Calculated properties

| formula | space group | case | method | result | observed |
|---|---|---|---|---|---|
| ClPdTe | #12 | - | r²SCAN+rVV10 | net magnetization 0.00 μB per atom | - |
| Cu₂MgO₄Tc | #15 | - | r²SCAN | mean atomic volume 11.7 Å3/atom | - |
| magnesium orthotellurate (Mg₃TeO₆) | #148 | - | r²SCAN | density 4.47 g/cm³; E_coh 4.78 eV per atom | density 4.45 g/cm³ (single crystal, X-ray density, X-ray diffraction) |
| Br₆InLi₃ | #15 | - | HSE06 | calculated E_gap 3.91 eV | - |
| HOSc | #216 | - | r²SCAN+rVV10 | density 3.54 g/cm³; energy above the convex hull of competing phases 24 meV/atom; E_coh 5.56 eV per atom | - |
| KNZn | #139 | - | r²SCAN | calculated minimum vertical gap between the valence and conduction bands 0.71 eV | - |
| CuS₂Ta | #160 | - | r²SCAN | mean atomic volume 16.2 Å3/atom | - |
| silicon diiodide (SiI₂) | #164 | - | rev-vdW-DF2 | density 4.59 g/cm³ | - |
| Ce₂Ni₂Sn | #71 | - | r²SCAN | largest local moment 0.94 μ_B; J_s 0.22 T; modulus of the electron spin polarization P(E_F) 76 %; energy by which FM order is favored over the best competing order 11 meV per magnetic atom | - |
| LiMg3ScO5 | R3m | - | r²SCAN | mean atomic volume 10.0 Å3/atom | - |
| CdMn₃O₄ | #121 | - | r²SCAN+U | largest local moment 4.01 μ_B; J_s 0.00 T; energy by which FM order is favored over the best competing order -102 meV per magnetic atom | - |
| (C3H7N2S3)(SCN) | P1 | - | r²SCAN+D4 | calculated minimum vertical gap between the valence and conduction bands 2.61 eV | - |
| uranium tetraboride (UB₄) | #47 | - | PBE | largest local moment 1.75 μ_B; J_s 0.00 T; modulus of the electron spin polarization P(E_F) 0.0 %; energy by which FM order is favored over the best competing order -11 meV per magnetic atom | - |
| Eu3Ni4Ga4 | I-43m | - | PBE | largest local moment 6.70 μ_B; J_s 1.15 T; modulus of the electron spin polarization P(E_F) 32 %; energy by which FM order is favored over the best competing order 2 meV per magnetic atom | - |
| lanthanum nitride (LaN) | #62 | - | optB88-vdW | net magnetization 0.00 μB per atom | - |
| Ag₂F₆LuRb | #146 | - | PBE0 | enthalpy of formation -2.69 eV per atom | - |
| AuCl₃IRb₂ | #65 | - | r²SCAN+rVV10 | mean atomic volume 32.6 Å3/atom | - |
| anticotunnite sodium sulphide | - | - | r²SCAN | net magnetization 0.00 μB per atom | - |
| B₂SSe | #160 | - | r²SCAN+rVV10 | enthalpy of formation -0.33 eV per atom | - |
| NbTi | #227 | nonmagnetic calculation | PBE | shear modulus of elasticity 23 GPa; Young's modulus E 66 GPa | Ti0.5Nb0.5 (alloy, β, Im-3m): Young's modulus 85 GPa (polycrystal, annealed 800 C, water quenched) |
| perovskite calcium zirconium sulfide | #62 | - | HSE06 | calculated minimum vertical gap between the valence and conduction bands 2.02 eV | - |
| KNi₂P | #194 | - | r²SCAN | net magnetization 0.00 μB per atom | - |
| Cu₄Sc₃Si₄ | #71 | - | PBEsol, at 300 K with vibrations | PBEsol volume at 300 K including vibrational effects 14.80 Å3/atom | - |
| BaBeSiO4 | Cm | - | r²SCAN | calculated minimum vertical gap between the valence and conduction bands 5.27 eV | - |
| B3 aluminum phosphide | - | - | diffusion Monte Carlo on cohesion (with LDA's fixed nodes) | cohesive energy E_coh from diffusion quantum Monte Carlo 4.20 eV per atom | cohesive energy 4.21 eV per atom (zincblende) |
| NiPa | #227 | - | r²SCAN | largest local moment 0.71 μ_B; J_s 0.33 T; modulus of the electron spin polarization P(E_F) 82 %; energy by which FM order is favored over the best competing order 30 meV per magnetic atom | - |
| Ba₂H₅Ir | #9 | - | r²SCAN | calculated E_gap 0.62 eV | - |
| RbS₅SbSc₂ | #69 | - | r²SCAN | calculated minimum vertical gap between the valence and conduction bands 1.41 eV | - |
| Li3MnSn2O7 | C2/c | - | r²SCAN+U | net magnetization 0.00 μB per atom | - |
| AlCuN₄Si₂ | #82 | - | r²SCANh | calculated E_gap 3.36 eV | - |
| NaCuFe2S4 | Pc | - | r²SCAN | largest local moment 3.38 μ_B; J_s 0.00 T; energy by which FM order is favored over the best competing order -492.4 meV per magnetic atom | - |
| α-MnTe | P63/mmc | transition: Néel | r²SCAN linear response, Monte Carlo | Néel temperature from linear-response theory 388 K | Néel temperature 307 K (NiAs (B8_1) type, from susceptibility maximum, resistivity and specific heat anomalies) |